Computed values

MgHg2S3 in Cc by HSE06 => shortest distance from Hg to its first shell of neighbours 2.559 Å, longest distance from Hg to its first shell of neighbours 2.564 Å
MgZnHgO3 in P2/m, -1% uniaxial strain along [001] by r2SCAN (remark: doubtful: two programs disagree under PBEsol) => shortest distance from Hg to its first shell of neighbours 1.983 Å, longest distance from Hg to its first shell of neighbours 1.984 Å